{"formula": "rutile-type TiO2–GeO2 superlattice with (100) interfaces", "case": "3/1 cation-layer stacking, stress-free P2/m structure, axes of ideal rutile, monodomain, clamped-cell response at 0 K", "xc": "r2SCAN+rVV10 with PBEsol's Born charges and ε∞", "remark": "this method missed its lab check; undoped rutile TiO2 comes out much too soft", "relative permittivity perpendicular to the layers, evaluated between ±1 MV/cm": 49.9, "polarization change ΔP_⊥ under 1 MV/cm applied normal to the layers [μC/cm²]": 4.33, "stored energy density ∫E dP from 0 to 1 MV/cm normal to the layers [J/cm³]": 2.15}
{"formula": "perovskite-type SrTiO3 in which barium replaces 4 of the strontium atoms in 8 formula units", "case": "one quasi-random cell, (001) film at +1% biaxial strain, space group Ama2, pseudocubic axes a ≤ b, single domain at 0 K and fixed strain", "xc": "r2SCAN+rVV10 with PBEsol's Born charges and ε∞", "remark": "this method missed its lab check; for one orientation of the dopants; the cell is polar, so this may be a frozen ferroelectric's response; omits the quantum motion that keeps real SrTiO3 non-polar", "effective out-of-plane k value over ±1 MV/cm": 163, "out-of-plane ΔP at 1 MV/cm [μC/cm²]": 14.37, "electrostatic energy density stored at 1 MV/cm along the film normal [J/cm³]": 5.55}
{"formula": "rutile TiO2 with 2 In for Ti and 1 W for Ti in 8 formula units", "case": "lowest arrangement found, stress-free, space group Imm2, the ideal rutile cell's axes a ≤ b, single domain at 0 K and fixed strain", "xc": "PBEsol", "remark": "the same calculation in r2SCAN+rVV10 missed its lab check; the cell is polar, so this may be a frozen ferroelectric's response; undoped rutile TiO2 comes out much too soft", "large-signal ε_r (E ∥ b, ±1 MV/cm)": 98.2, "induced polarization ΔP_b at 1 MV/cm (E ∥ b, polarity with the weaker response) [μC/cm²]": 8.56, "energy stored per unit volume in a 1 MV/cm field along the stiffer of the ±b directions [J/cm³]": 3.24, "b-axis polarization induced by a 1 MV/cm field of the softer polarity [μC/cm²]": 8.64, "dielectric energy density at 1 MV/cm applied in the more easily polarised sense of the b axis [J/cm³]": 3.29}
{"formula": "Be-doped anatase TiO2 with 1 Be on the Ti sublattice and 2 H at interstitial sites per 16 f.u.", "case": "lowest-energy arrangement identified, zero stress, space group P1, ideal anatase setting with a ≤ b, monodomain, clamped (constant-strain) response at 0 K", "xc": "LDA", "remark": "the same calculation in r2SCAN+rVV10 missed its lab check", "large-signal ε_r (E ∥ b, ±1 MV/cm)": 52.3, "induced polarization ΔP_b at 1 MV/cm (E ∥ b, polarity with the weaker response) [μC/cm²]": 4.43, "energy stored per unit volume in a 1 MV/cm field along the stiffer of the ±b directions [J/cm³]": 2.19, "b-axis polarization induced by a 1 MV/cm field of the softer polarity [μC/cm²]": 4.66, "dielectric energy density at 1 MV/cm applied in the more easily polarised sense of the b axis [J/cm³]": 2.34}
{"formula": "perovskite cell of 8 SrTiO3 units with co-substitution of 2 Sr by La and 2 Ti by Al", "case": "one quasi-random cell, stress-free, space group Cm, pseudocubic axes a ≤ b ≤ c, single domain at 0 K and fixed strain", "xc": "PBEsol", "remark": "the same calculation in r2SCAN+rVV10 missed its lab check; functionals disagree on whether it's polar; seems to include a switch that may be irreversible; the cell is polar, so this may be a frozen ferroelectric's response; omits the quantum motion that keeps real SrTiO3 non-polar", "a-axis relative permittivity between −1 and +1 MV/cm": 141, "field-induced polarization along a at 1 MV/cm (stiffer sense) [μC/cm²]": 9.39, "energy storage density (ESD) at 1 MV/cm in the stiffer of the ±a directions [J/cm³]": 3.83, "field-induced polarization along a at 1 MV/cm (softer sense) [μC/cm²]": 15.42, "energy storage density at 1 MV/cm along the a axis, in the softer sense [J/cm³]": 3.82}
{"formula": "rutile-type TiO2–SnO2 superlattice with (100) interfaces", "case": "3 and 3 cation planes in turn, stress-free, space group P2, the ideal rutile cell's axes, single domain at 0 K and fixed strain", "xc": "r2SCAN+rVV10 with PBEsol's Born charges and ε∞", "remark": "this method missed its lab check; the cell is polar, so this may be a frozen ferroelectric's response; undoped rutile TiO2 comes out much too soft", "relative permittivity perpendicular to the layers, evaluated between ±1 MV/cm": 20.9, "polarization change ΔP_⊥ under 1 MV/cm applied normal to the layers [μC/cm²]": 1.76, "stored energy density ∫E dP from 0 to 1 MV/cm normal to the layers [J/cm³]": 0.88}
{"formula": "perovskite SrTiO3 with 4 Ca for Sr in 8 formula units", "case": "one quasi-random cell, (110) film clamped to the lattice of SrRuO3, space group P1, pseudocubic axes a ≤ b, single domain at 0 K and fixed strain", "xc": "PBEsol", "remark": "the same calculation in r2SCAN+rVV10 missed its lab check; the perovskite cell's tilts and polarity may come from its cation order; functionals give different space groups; for one orientation of the dopants; the cell is polar, so this may be a frozen ferroelectric's response; omits the quantum motion that keeps real SrTiO3 non-polar", "effective out-of-plane k value over ±1 MV/cm": 133, "out-of-plane induced polarization at 1 MV/cm (stiffer sense) [μC/cm²]": 8.94, "dielectric energy storage density under 1 MV/cm perpendicular to the film for the stiffer field sign [J/cm³]": 4.09}
{"formula": "perovskite SrHfO3 with 1 Sc and 1 Nb both substituting for Hf per 8 formula units", "case": "lowest arrangement found, stress-free, space group P-1, pseudocubic axes a ≤ b ≤ c, single domain at 0 K and fixed strain", "xc": "LDA", "remark": "not checked against measurements", "large-signal ε_r (E ∥ b, ±1 MV/cm)": 32.8, "P(1 MV/cm) − P(0) along b [μC/cm²]": 2.82, "volumetric capacitive energy density at 1 MV cm⁻¹ along b [J/cm³]": 1.41}
{"formula": "perovskite SrTiO3 with 1 Sc and 1 Nb both substituting for Ti per 4 formula units", "case": "most favorable arrangement found, cell and ions relaxed, space group P1, pseudo-cubic axes with a ≤ b ≤ c, monodomain fixed-strain response at 0 K", "xc": "LDA", "remark": "the same calculation in r2SCAN+rVV10 missed its lab check; functionals disagree on how polar it is; the cell is polar, so this may be a frozen ferroelectric's response; omits the quantum motion that keeps real SrTiO3 non-polar", "c-axis relative permittivity between −1 and +1 MV/cm": 98.7, "change in c-axis polarization on applying 1 MV/cm along c with the stiffer polarity [μC/cm²]": 8.08, "dielectric energy density at 1 MV/cm along the stiffer of the ±c directions [J/cm³]": 3.76, "dielectric polarization induced by a c-axis bias of 1 MV/cm of the softer polarity [μC/cm²]": 9.23, "capacitive energy density at a c-axis field of 1 MV/cm (dielectrically softer polarity) [J/cm³]": 3.64}
{"formula": "Zn-substituted anatase TiO2 with 1 Zn on the Ti sublattice and 1 vacancy on the O sublattice per 12 f.u.", "case": "lowest-energy configuration found, relaxed at zero stress, space group Cm, ideal anatase axes a ≤ b, single domain, clamped, 0 K", "xc": "LDA", "remark": "the same calculation in r2SCAN+rVV10 missed its lab check", "large-signal ε_r (E ∥ b, ±1 MV/cm)": 40.2, "induced polarization ΔP_b at 1 MV/cm (E ∥ b, polarity with the weaker response) [μC/cm²]": 3.47, "energy stored per unit volume in a 1 MV/cm field along the stiffer of the ±b directions [J/cm³]": 1.73, "b-axis polarization induced by a 1 MV/cm field of the softer polarity [μC/cm²]": 3.48, "dielectric energy density at 1 MV/cm applied in the more easily polarised sense of the b axis [J/cm³]": 1.74}
{"formula": "rutile polymorph of TiO2", "case": "(100) film at -2% biaxial strain, space group Pnnm, the ideal rutile cell's axes, single domain at 0 K and fixed strain", "xc": "LDA", "remark": "the same calculation in r2SCAN+rVV10 missed its lab check; undoped rutile TiO2 comes out much too soft", "effective out-of-plane k value over ±1 MV/cm": 160, "out-of-plane ΔP at 1 MV/cm [μC/cm²]": 14.04, "electrostatic energy density stored at 1 MV/cm along the film normal [J/cm³]": 6.62}
{"formula": "GdScO3 (perovskite)", "case": "(001) epilayer, biaxial strain +2%, SG P21/m, pseudocubic a ≤ b, single domain, T = 0 K, const. strain", "xc": "r2SCAN+rVV10 with PBEsol's Born charges and ε∞", "remark": "not checked against measurements", "effective out-of-plane k value over ±1 MV/cm": 21.8, "out-of-plane ΔP at 1 MV/cm [μC/cm²]": 1.85, "electrostatic energy density stored at 1 MV/cm along the film normal [J/cm³]": 0.93}
{"formula": "perovskite-type CaTiO3 in which zirconium replaces 7 of the titanium atoms in 8 formula units", "case": "one SQS supercell relaxed to zero stress, P-1 symmetry, a_pc ≤ b_pc ≤ c_pc, monodomain, fixed-strain response at T = 0 K", "xc": "r2SCAN+rVV10 with PBEsol's Born charges and ε∞", "remark": "not checked against measurements; r2SCAN+rVV10 overestimates undoped CaTiO3's permittivity", "a-axis relative permittivity between −1 and +1 MV/cm": 71.2, "field-induced polarization along a at 1 MV/cm [μC/cm²]": 6.21, "W_st (1 MV/cm, E ∥ a) [J/cm³]": 2.96}
{"formula": "K/Ta co-substituted Sr3Ti2O7 (Ruddlesden-Popper phase, 2 K replacing Sr and 2 Ta replacing Ti in 2 f.u.)", "case": "lowest arrangement found, stress-free, space group C2, the ideal Ruddlesden-Popper cell's axes a ≤ b, single domain at 0 K and fixed strain", "xc": "r2SCAN+rVV10 with PBEsol's Born charges and ε∞", "remark": "this method missed its lab check", "a-axis relative permittivity between −1 and +1 MV/cm": 75.1, "field-induced polarization along a at 1 MV/cm [μC/cm²]": 6.56, "W_st (1 MV/cm, E ∥ a) [J/cm³]": 3.13}
{"formula": "perovskite LaAlO3", "case": "(001) film at -2% biaxial strain, space group I4/mcm, pseudocubic axes a ≤ b, single domain at 0 K and fixed strain", "xc": "LDA", "remark": "not checked against measurements", "effective out-of-plane k value over ±1 MV/cm": 26.7, "out-of-plane ΔP at 1 MV/cm [μC/cm²]": 2.28, "electrostatic energy density stored at 1 MV/cm along the film normal [J/cm³]": 1.14}
{"formula": "Sc-substituted anatase TiO2 with 2 Sc on the Ti sublattice and 1 vacancy on the O sublattice per 12 f.u.", "case": "lowest-energy arrangement identified, zero stress, space group P1, ideal anatase setting with a ≤ b, monodomain, clamped (constant-strain) response at 0 K", "xc": "r2SCAN+rVV10 with PBEsol's Born charges and ε∞", "remark": "this method missed its lab check; the cell is polar, so this may be a frozen ferroelectric's response", "large-signal ε_r (E ∥ b, ±1 MV/cm)": 50.1, "induced polarization ΔP_b at 1 MV/cm (E ∥ b, polarity with the weaker response) [μC/cm²]": 3.21, "energy stored per unit volume in a 1 MV/cm field along the stiffer of the ±b directions [J/cm³]": 1.52, "b-axis polarization induced by a 1 MV/cm field of the softer polarity [μC/cm²]": 5.48, "dielectric energy density at 1 MV/cm applied in the more easily polarised sense of the b axis [J/cm³]": 3.05}